{"compound": "AuCdKS2", "space_group": "P2/c", "system": "(0 1 0) facet, 10.7 Å film", "method": "r²SCAN", "E_vac − E_VBM [eV]": 5.15}
{"compound": "Bi2Ge2Se5", "space_group": "Cm", "system": "(0 1 0) facet, 11.5 Å film", "method": "GGA-PBEsol", "E_vac − E_VBM [eV]": 4.54}
{"compound": "Br6CrCs2Li", "space_group": "P-3m1", "system": "(10-10) facet, 12.9 Å film", "method": "HSE", "E_vac − E_VBM [eV]": 6.29}
{"compound": "Po3Ra2Sr", "space_group": "P-3m1", "system": "(10-10) facet, 8.7 Å film", "method": "GGA-PBEsol", "E_vac − E_VBM [eV]": 4.26}
{"compound": "YSc2N3", "space_group": "Cmcm", "system": "(100) surface, 17.1 Å film", "method": "TASK", "E_vac − E_VBM [eV]": 3.09}
{"compound": "K2PRb", "space_group": "Fm-3m", "system": "(1 1 0) facet, 14.0 Å film", "method": "r²SCAN+SOC", "E_vac − E_VBM [eV]": 2.49}
{"compound": "Bi2F8Ni", "system": "Pb-for-Bi substitution in a sheet, 1 in 6", "method": "HSE", "remark": "not the ground state", "E_vac − E_VBM [eV]": 8.43}
{"compound": "BaBiCu", "space_group": "I4_1md", "system": "(1 1 0) facet, 8.3 Å film", "method": "GGA-PBEsol", "E_vac − E_VBM [eV]": 3.55}